## bare Ag(111), ordered monolayer of the phosphonic acid C4H11O3P (R-PO(OH)2 → RPO3* + H2, R = butyl), 3.47 molecules per nm², 1 per cell
rev-vdW-DF2 results
remark: this kind of calculation missed its lab check; such tilts were far too large
tilt of the tails from the surface normal: 44 degrees